PBEsol ΔSCF on r2SCAN+rVV10 geometries gives a Cl atom (bonded to Hf; accepting an H bond from O; Cl-Hf 2.41 Å; one of 2 alike) of intact adsorbed HfCl4 on low-cristobalite SiO₂ (101) facet terminated by single silanols at 4.9/nm² (surface coverage 0.61 nm⁻²) (remark: its lab check passed, but had no case like this) a Cl 2p3/2 core-level binding energy (CLBE, from the surface's pre-adsorption vacuum level, aligned to one measured peak) of 204.41 eV.

PBEsol ΔSCF on r2SCAN+rVV10 geometries gives a Cl atom (bonded to Zr; accepting an H bond from O; one of 4 alike) of intact adsorbed ZrCl4 on (111) face of TiN with a full O adlayer, one-third H-capped, occupying the positions of the missing next N layer (surface coverage 1.08 nm⁻²) (remark: its lab check passed, but had no case like this; an idealized termination) an E_B(Cl 2p3/2) (E_F = 0, calibrated to one experimental line) of 198.54 eV.

PBEsol ΔSCF on r2SCAN+rVV10 geometries predicts that a Cl atom (in ClH2Si; bonded to Si) of reacted SiH3Cl (split into ClH2Si (on Cu) and H (on Cu)) on clean Cu(111) (surface coverage 1.14 nm⁻²) (remark: its lab check passed, but had no case like this; other products may be lower) has an E_B(Cl 2p3/2) (E_F = 0, calibrated to one experimental line) of 198.87 eV.

RPBE ΔSCF on r2SCAN+rVV10 geometries predicts that a Cl atom (bonded to W, and to 2 Ru of the surface; one of 2 alike) of intact adsorbed WCl5 on bare Ru(0001) (coverage 0.99 per nm²) (remark: its lab check passed, but had no case like this; at best metastable, as a reacted form is lower) has an E_B(Cl 2p3/2) (E_F = 0, calibrated to one experimental line) of 199.01 eV.

r2SCAN ΔSCF on r2SCAN+rVV10 geometries gives a Cl atom (bonded to Al) of intact adsorbed AlCl3 on bare NiAl(110) (coverage 1.08 per nm²) (remark: its lab check passed, but had no case like this) an E_B(Cl 2p3/2) (E_F = 0, calibrated to one experimental line) of 198.51 eV.

PBEsol ΔSCF on r2SCAN+rVV10 geometries gives a Cl atom (bonded to Zr; one of 2 alike) of intact adsorbed ZrCl4 on bare Al(111) (coverage 0.91 per nm²) (remark: its lab check passed, but had no case like this) an E_B(Cl 2p3/2) (E_F = 0, calibrated to one experimental line) of 198.35 eV.

r2SCAN ΔSCF on r2SCAN+rVV10 geometries gives a Cl atom (bonded to Hf) of intact adsorbed HfCl4 on NH₂/NH-terminated β-Si₃N₄(0001) with 6.0 NH₂ nm⁻² and 6.0 NH nm⁻² (surface coverage 0.67 nm⁻²) (remark: its lab check passed, but had no case like this) a Cl 2p3/2 core-level binding energy (CLBE, from the surface's pre-adsorption vacuum level, aligned to one measured peak) of 202.94 eV.

r2SCAN ΔSCF on r2SCAN+rVV10 geometries predicts that a Cl atom (bonded to 3 Mo of the surface) of reacted SiMe3Cl (split into C3H9Si (on O) and Cl (on Mo)) on O-covered Mo(110) (0.50 ML, threefold sites, 2×1) (surface coverage 0.89 nm⁻²) (remark: its lab check passed, but had no case like this; other products may be lower) has an E_B(Cl 2p3/2) (E_F = 0, calibrated to one experimental line) of 198.94 eV.

PBEsol ΔSCF on r2SCAN+rVV10 geometries predicts that a Cl atom (bonded to Si of the surface) of reacted SOCl2 (split into ClOS (on Si) and Cl (on Si)) on dimerized Si(100) (2×1) with a monolayer of H, one on each dimer atom (surface coverage 0.85 nm⁻²) (remark: its lab check passed, but had no case like this; other products may be lower) has a Cl 2p3/2 core-level binding energy (CLBE, from the surface's pre-adsorption vacuum level, aligned to one measured peak) of 203.95 eV.

HSE06 ΔSCF on r2SCAN+rVV10 geometries predicts that a Cl atom (in Cl3Hf; bonded to Hf; Cl-Hf 2.28 Å) of the adsorbed product of the step HfCl4 → HfCl3* + Cl* on clean InP(110) surface (surface coverage 0.68 nm⁻²) (remark: its lab check passed, but had no case like this; the product may have lower forms) has a Cl 2p3/2 core-level binding energy (CLBE, from the surface's pre-adsorption vacuum level, aligned to one measured peak) of 204.72 eV.

PBEsol ΔSCF on r2SCAN+rVV10 geometries gives a Cl atom (in Cl3Zr; bonded to Zr; accepting an H bond from O; Cl-Zr 2.42 Å; one of 2 alike) of the adsorbed product of the step O-H* + ZrCl4 → O-ZrCl3* + HCl on hydroxylated α-Al₂O₃(0001) slab carrying 15.3 bridging OH groups per square nanometer of surface (surface coverage 0.73 nm⁻²) (remark: its lab check passed, but had no case like this; the product may have lower forms) a Cl 2p3/2 core-level binding energy (CLBE, from the surface's pre-adsorption vacuum level, aligned to one measured peak) of 202.82 eV.

PBEsol ΔSCF on r2SCAN+rVV10 geometries predicts that a Cl atom (in ClSi; bonded to Si) of reacted SiCl2 (split into ClSi (on Al and Ru) and Cl (on Al and Ru)) on clean RuAl(110) surface (surface coverage 1.00 nm⁻²) (remark: its lab check passed, but had no case like this; other products may be lower) has an E_B(Cl 2p3/2) (E_F = 0, calibrated to one experimental line) of 199.00 eV.